Calculated properties

With PET-OMAD-S (machine-learned potential), we obtain for stannite-type Cu2CdSiTe4 (under biaxial strain of +1% in the (001) plane) (remark: without LO-TO splitting) a highest zone-center phonon of 342 cm-1.